Calculated properties

Calculations on Rb<sub>6</sub>Au<sub>4</sub>BrCl [I4/mmm] with PBEsol yield an electron effective mass of 0.31 m_e.

Calculations on Li<sub>4</sub>OCl<sub>2</sub> [I4/mmm] with r²SCAN+D3(BJ)-ATM yield an electron effective mass of 0.55 m_e.